Formula & System & Method & Remark & Result \\
\hline
gas-phase silylation Pt(MeCp)(CH3)3 + SiHCl3 → Pt(SiCl3)(MeCp)(CH3)2 + CH4 & - & transition-state theory with Eckart tunneling on ωB97M-V//ωB97X-D3(BJ) & not checked against measurements; part of the path wasn't followed, so the barrier may be higher & decadic logarithm of the reaction rate constant in cm³ per molecule per second at 100 °C in the high-pressure limit -34.3; decadic logarithm of the reaction rate constant in cm³ per molecule per second at 200 °C in the high-pressure limit -30.4; decadic logarithm of the reaction rate constant in cm³ per molecule per second at 300 °C in the high-pressure limit -27.7; decadic logarithm of the reaction rate constant in cm³ per molecule per second at 400 °C in the high-pressure limit -25.8 \\
the gas-phase ligand exchange NbH3Cp2 + AlCl3 → NbH2Cp2Cl + AlHCl2 & - & transition-state theory with Eckart tunneling on r2SCAN-D4//ωB97X-D3(BJ) & not checked against measurements; overstated, as the saddle lies below the reactants; the pair may be trapped as a complex & decadic logarithm of the reaction rate constant in cm³ per molecule per second at 100 °C in the high-pressure limit -18.7; decadic logarithm of the reaction rate constant in cm³ per molecule per second at 200 °C in the high-pressure limit -16.6; decadic logarithm of the reaction rate constant in cm³ per molecule per second at 300 °C in the high-pressure limit -15.5; decadic logarithm of the reaction rate constant in cm³ per molecule per second at 400 °C in the high-pressure limit -15.2 \\
gas-phase ligand-exchange reaction SiHCl$_2$CH$_3$ + Al(CH$_3$)$_3$ → SiCl$_2$(CH$_3$)$_2$ + AlH(CH$_3$)$_2$ & - & transition-state theory with Eckart tunneling on CCSD(T)//ωB97X-D3(BJ) & not checked against measurements & decadic logarithm of the reaction rate constant in cm³ per molecule per second at 100 °C in the high-pressure limit -28.7; decadic logarithm of the reaction rate constant in cm³ per molecule per second at 200 °C in the high-pressure limit -25.9; decadic logarithm of the reaction rate constant in cm³ per molecule per second at 300 °C in the high-pressure limit -24.1; decadic logarithm of the reaction rate constant in cm³ per molecule per second at 400 °C in the high-pressure limit -22.8 \\
the gas-phase oxidative addition RhCl(PF3) + CH3OH → RhH(CH3O)Cl(PF3) & - & transition-state theory with Eckart tunneling on PBE0-D3(BJ)//ωB97X-D3(BJ) & the same calculation in ωB97M-V missed its lab check on rates; needs a change of spin, so may be far slower; another path, which needs no crossing of spins, may set the rate; may be far slower at low pressure & decadic logarithm of the infinite-pressure rate coefficient in cm³ s⁻¹ molecule⁻¹ for the singlet route at 100 °C -17.2; decadic logarithm of the infinite-pressure rate coefficient in cm³ s⁻¹ molecule⁻¹ for the singlet route at 200 °C -16.8; decadic logarithm of the infinite-pressure rate coefficient in cm³ s⁻¹ molecule⁻¹ for the singlet route at 300 °C -16.4; decadic logarithm of the infinite-pressure rate coefficient in cm³ s⁻¹ molecule⁻¹ for the singlet route at 400 °C -16.1 \\
the gas-phase abstraction Cu(Me-amd) + H → Cu(CH3NC(CH3)NCH2) + H2 & Me-amd: N,N'-dimethylacetamidinate & transition-state theory with Eckart tunneling on PBE0-D3(BJ)//ωB97X-D3(BJ) & not checked against measurements; in ωB97M-V at 300 °C it's limited by collisions, so only an upper bound; overstated, as the saddle lies below the reactants & decadic logarithm of the reaction rate constant in cm³ per molecule per second at 100 °C in the high-pressure limit -8.7; decadic logarithm of the reaction rate constant in cm³ per molecule per second at 200 °C in the high-pressure limit -8.6; decadic logarithm of the reaction rate constant in cm³ per molecule per second at 300 °C in the high-pressure limit -8.6; decadic logarithm of the reaction rate constant in cm³ per molecule per second at 400 °C in the high-pressure limit -8.5 \\
the gas-phase ligand exchange Nb(CH3)3F2 + Al(CH3)3 → Nb(CH3)4F + Al(CH3)2F & - & transition-state theory with Eckart tunneling on PW6B95-D3(BJ)//ωB97X-D3(BJ) & not checked against measurements & decadic logarithm of the reaction rate constant in cm³ per molecule per second at 100 °C in the high-pressure limit -17.6; decadic logarithm of the reaction rate constant in cm³ per molecule per second at 200 °C in the high-pressure limit -17.0; decadic logarithm of the reaction rate constant in cm³ per molecule per second at 300 °C in the high-pressure limit -16.6; decadic logarithm of the reaction rate constant in cm³ per molecule per second at 400 °C in the high-pressure limit -16.3 \\
gas-phase protolysis SiH(N(CH3)2)3 + N2H4 → SiH(N(CH3)2)2(NHNH2) + HN(CH3)2 & - & transition-state theory with Eckart tunneling on PW6B95-D3(BJ)//ωB97X-D3(BJ) & the same calculation in ωB97M-V missed its lab check on rates & decadic logarithm of the reaction rate constant in cm³ per molecule per second at 100 °C in the high-pressure limit -30.0; decadic logarithm of the reaction rate constant in cm³ per molecule per second at 200 °C in the high-pressure limit -27.0; decadic logarithm of the reaction rate constant in cm³ per molecule per second at 300 °C in the high-pressure limit -24.9; decadic logarithm of the reaction rate constant in cm³ per molecule per second at 400 °C in the high-pressure limit -23.4 \\
gas-phase protolysis MoCp2Cl2 + N2H4 → Mo(NH2NH)Cp2Cl + HCl & - & transition-state theory with Eckart tunneling on r2SCAN-D4//ωB97X-D3(BJ) & the same calculation in ωB97M-V missed its lab check on rates & decadic logarithm of the reaction rate constant in cm³ per molecule per second at 100 °C in the high-pressure limit -28.2; decadic logarithm of the reaction rate constant in cm³ per molecule per second at 200 °C in the high-pressure limit -25.4; decadic logarithm of the reaction rate constant in cm³ per molecule per second at 300 °C in the high-pressure limit -23.6; decadic logarithm of the reaction rate constant in cm³ per molecule per second at 400 °C in the high-pressure limit -22.3 \\
the gas-phase protolysis GeH2(NH2)2 + NH3 → GeH(NH2)3 + H2 & - & transition-state theory with Eckart tunneling on CCSD(T)//ωB97X-D3(BJ) & the same calculation in ωB97M-V missed its lab check on rates; its basis overbinds saddles with such heavy atoms, so the barrier is probably too low & decadic logarithm of the reaction rate constant in cm³ per molecule per second at 100 °C in the high-pressure limit -37.2; decadic logarithm of the reaction rate constant in cm³ per molecule per second at 200 °C in the high-pressure limit -32.4; decadic logarithm of the reaction rate constant in cm³ per molecule per second at 300 °C in the high-pressure limit -29.2; decadic logarithm of the reaction rate constant in cm³ per molecule per second at 400 °C in the high-pressure limit -26.9 \\
gas-phase ligand exchange MoOCl4 + Al(N(CH3)2)3 → MoO(N(CH3)2)Cl3 + Al(N(CH3)2)2Cl & - & transition-state theory with Eckart tunneling on PW6B95-D3(BJ)//ωB97X-D3(BJ) (ωB97X-V for some structures) & not checked against measurements; in ωB97M-V at 300 °C it's limited by collisions, so only an upper bound; overstated, as the saddle lies below the reactants & decadic logarithm of the reaction rate constant in cm³ per molecule per second at 100 °C in the high-pressure limit -9.7; decadic logarithm of the reaction rate constant in cm³ per molecule per second at 200 °C in the high-pressure limit -9.6; decadic logarithm of the reaction rate constant in cm³ per molecule per second at 300 °C in the high-pressure limit -9.6; decadic logarithm of the reaction rate constant in cm³ per molecule per second at 400 °C in the high-pressure limit -9.8 \\
SiCl(CH$_3$)$_3$ + SiHCl → CH$_3$SiHClSiCl(CH$_3$)CH$_3$ (insertion, gas phase) & - & transition-state theory with Eckart tunneling on ωB97M-V//ωB97X-D3(BJ) & this method missed its lab check on rates; may be far slower at low pressure & decadic logarithm of the reaction rate constant in cm³ per molecule per second at 100 °C in the high-pressure limit -25.1; decadic logarithm of the reaction rate constant in cm³ per molecule per second at 200 °C in the high-pressure limit -22.9; decadic logarithm of the reaction rate constant in cm³ per molecule per second at 300 °C in the high-pressure limit -21.5; decadic logarithm of the reaction rate constant in cm³ per molecule per second at 400 °C in the high-pressure limit -20.5 \\
the gas-phase addition CrO2Cl2 + BCl3 → CrO(BCl2O)Cl3 & - & transition-state theory with Eckart tunneling on CCSD(T)//ωB97X-D3(BJ) & not checked against measurements; part of the path wasn't followed, so the barrier may be higher; may be far slower at low pressure; its basis overbinds saddles with such heavy atoms, so the barrier is probably too low & decadic logarithm of the reaction rate constant in cm³ per molecule per second at 100 °C in the high-pressure limit -25.4; decadic logarithm of the reaction rate constant in cm³ per molecule per second at 200 °C in the high-pressure limit -23.2; decadic logarithm of the reaction rate constant in cm³ per molecule per second at 300 °C in the high-pressure limit -21.8; decadic logarithm of the reaction rate constant in cm³ per molecule per second at 400 °C in the high-pressure limit -20.8 \\
reaction of Al(CH$_3$)(NH$_2$)Cl with NH$_3$ to form Al(NH$_2$)$_2$Cl and CH$_4$ in the gas phase & - & transition-state theory with Eckart tunneling on ωB97M-V//ωB97X-D3(BJ) & this method missed its lab check on rates & decadic logarithm of the reaction rate constant in cm³ per molecule per second at 100 °C in the high-pressure limit -18.2; decadic logarithm of the reaction rate constant in cm³ per molecule per second at 200 °C in the high-pressure limit -17.3; decadic logarithm of the reaction rate constant in cm³ per molecule per second at 300 °C in the high-pressure limit -16.5; decadic logarithm of the reaction rate constant in cm³ per molecule per second at 400 °C in the high-pressure limit -16.0 \\
gas-phase silylation reaction Ga(CH$_3$)$_3$ + Si$_2$Cl$_6$ → Ga(SiCl$_3$)(CH$_3$)$_2$ + SiCl$_3$CH$_3$ & - & transition-state theory with Eckart tunneling on ωB97M-V//ωB97X-D3(BJ) & not checked against measurements & decadic logarithm of the reaction rate constant in cm³ per molecule per second at 100 °C in the high-pressure limit -31.4; decadic logarithm of the reaction rate constant in cm³ per molecule per second at 200 °C in the high-pressure limit -28.1; decadic logarithm of the reaction rate constant in cm³ per molecule per second at 300 °C in the high-pressure limit -25.8; decadic logarithm of the reaction rate constant in cm³ per molecule per second at 400 °C in the high-pressure limit -24.2 \\
Sn(CH$_3$)$_4$ + SiF$_2$ → Sn(SiF$_2$CH$_3$)(CH$_3$)$_3$ (insertion, gas phase) & - & transition-state theory with Eckart tunneling on r2SCAN-D4//ωB97X-D3(BJ) & the same calculation in ωB97M-V missed its lab check on rates; may be far slower at low pressure & decadic logarithm of the reaction rate constant in cm³ per molecule per second at 100 °C in the high-pressure limit -21.9; decadic logarithm of the reaction rate constant in cm³ per molecule per second at 200 °C in the high-pressure limit -20.3; decadic logarithm of the reaction rate constant in cm³ per molecule per second at 300 °C in the high-pressure limit -19.2; decadic logarithm of the reaction rate constant in cm³ per molecule per second at 400 °C in the high-pressure limit -18.4 \\
abstraction reaction Al(C$_2$H$_5$)$_3$ + O → Al(C$_2$H$_4$)(C$_2$H$_5$)$_2$ + OH in the gas phase & - & transition-state theory with Eckart tunneling on r2SCAN-D4//ωB97X-D3(BJ) & in ωB97M-V at 300 °C it's limited by collisions, so only an upper bound; overstated, as the saddle lies below the reactants; the pair may be trapped as a complex & decadic logarithm of the reaction rate constant in cm³ per molecule per second at 100 °C in the high-pressure limit -9.2; decadic logarithm of the reaction rate constant in cm³ per molecule per second at 200 °C in the high-pressure limit -9.2; decadic logarithm of the reaction rate constant in cm³ per molecule per second at 300 °C in the high-pressure limit -9.1; decadic logarithm of the reaction rate constant in cm³ per molecule per second at 400 °C in the high-pressure limit -9.1 \\